{"formula": "dissociation of adsorbed CH₃NC(CH₃)NCH₂ into adsorbed CH₃NC(CH₃)NCH and H on Ir(111)", "xc": "rev-vdW-DF2", "TS C···H distance (bond cleavage) [Å]": 1.37, "ν_imag of the transition state (magnitude, slab frozen) [cm^-1]": 423, "q_Bader(ads) at the TS [e]": -0.28, "ZPE correction to Ea,fwd [eV]": -0.14}
{"formula": "single Rh adatom at a B-type step on Rh(111) with 50% Ta in the edge row, at every other site", "xc": "transition-state theory on PBEsol", "remark": "the same calculation in r2SCAN+rVV10 missed its lab check on barriers; the added element's arrangement is assumed; the prefactor is assumed, and may be tenfold off", "exchange-mediated step-descent rate per path, 25 °C [s⁻¹]": 2.8e+09, "exchange-mediated step-descent rate per path, 100 °C [s⁻¹]": 1.1e+10, "exchange-mediated step-descent rate per path, 250 °C [s⁻¹]": 5.1e+10}
{"formula": "gas-phase dissociative electron attachment e⁻ + PH2(NEtMe) → PH2 + NEtMe⁻", "xc": "ωB97M-V//ωB97X-D3(BJ)", "remark": "not checked against measurements", "thermochemical onset at 0 K [eV]": 2.23}
{"formula": "gaseous Ni(CO)3(SMe2)", "case": "name: tricarbonyl(dimethyl sulfide)nickel", "xc": "r2SCAN-D4//ωB97X-D3(BJ)", "remark": "not checked against measurements", "E(neutral) − E(anion) at the optimised anion geometry (weakly bound fragments) [eV]": 1.68}
{"formula": "monoclinic HfO2", "sg": "P21/c", "case": "interstitial Co", "xc": "DD-RSH-CAM", "remark": "a lower state may be missing; less sure for a partly filled d or f shell; a charge may not be stable; this method missed its lab check", "(+1/0) CTL above the VBM [eV]": 5.85, "(+1/0) CTL below the CBM [eV]": 0.93, "(0/-1) CTL above the VBM [eV]": 5.92, "(0/-1) CTL below the CBM [eV]": 0.86}
{"formula": "the aqueous oxidation of the Si-H bond of Si(SiH3)2F-H (a cluster model of silicon) by HO2⁻", "case": "3 further explicit waters, etchant at 1 mol/L, multistep oxidation", "xc": "ωB97M-V/C-PCM//B3LYP-D4", "remark": "this method missed its lab check", "Gibbs free energy of the reactant complex relative to the separated reactants at 25 °C [kJ mol⁻¹]": 8.5, "Gibbs free energy change for forming the intermediate adduct from the separated reactants at 25 °C [kJ mol⁻¹]": -38.5, "Gibbs free energy change from the separated reactants to the product complex at 25 °C [kJ mol⁻¹]": -455.0}
{"formula": "a single Ru adatom on Mo(110)", "xc": "DFT-PBEsol", "remark": "the same calculation in r2SCAN+rVV10 missed its lab check on metal adatoms", "ΔE_ads from the free atom (negative = exothermic) [eV]": -7.210}
{"formula": "2-atom Ir cluster on the bare TaC(100) surface", "case": "no reaction with the surface", "xc": "DFT-PBEsol", "remark": "the same calculation in r2SCAN+rVV10 missed its lab check", "energy of the heaped or upright form less the flat-lying form [eV]": 3.13}
{"formula": "gaseous Co(CO)4⁺", "case": "triplet, cation of: tetracarbonylcobalt", "xc": "ωB97X-D3(BJ)", "remark": "a ground state's spin is unsure", "zero-point energy [eV]": 0.832}
{"formula": "single H adatom on clean AlN(10-10)", "xc": "transition-state theory on rev-vdW-DF2 with r2SCAN+rVV10's prefactor", "remark": "the same calculation in r2SCAN+rVV10 missed its lab check on barriers; the prefactor is assumed, and may be tenfold off", "single-path hopping rate in the second most favourable direction at 25 °C [s⁻¹]": 2.6e-12, "single-path hopping rate in the second most favourable direction at 100 °C [s⁻¹]": 2.6e-07, "single-path hopping rate in the second most favourable direction at 250 °C [s⁻¹]": 0.14, "single-path hopping rate in the second most favourable direction at 400 °C [s⁻¹]": 220}
{"formula": "β-Si₃N₄(0001) surface terminated with 6.0 NH₂ and 6.0 NH per nm²", "case": "band of the symmetric C-H stretch of CH3 bonded to Si (2 modes per cell) at the reacting site after the step N-H* + SiMe2(NMe2)2 → N-SiMe2(NMe2)* + HNMe2, cell covering 1.5 square nanometres", "xc": "rev-vdW-DF2", "remark": "not checked against measurements; the product may have lower forms", "infrared band strength per cell for out-of-plane polarisation [km/mol]": 5.3}
{"formula": "amorphous Al₂O₃ with 7.2 OH per 100 Å² of surface", "case": "reaction OctSH → C8H17S* + H* (by S-H scission; OctSH = 1-octanethiol), cell footprint 2.22 nm², gas pressure set to 10 Pa", "xc": "transition-state theory on r2SCAN+rVV10", "remark": "this method missed its lab check on sticking probabilities; one patch of a glass that a learned potential made; the product can fall back, so it assumes a further step that takes 1 s; the slab has a lower form; with estimated vibrations", "log10(r_net / s⁻¹) per site at 150 °C, competing reactions neglected": -8.3, "log10(r_net / s⁻¹) per site at 250 °C, competing reactions neglected": -9.8, "log10(r_net / s⁻¹) per site at 350 °C, competing reactions neglected": -10.9, "log10(r_net / s⁻¹) per site at 450 °C, competing reactions neglected": -11.6}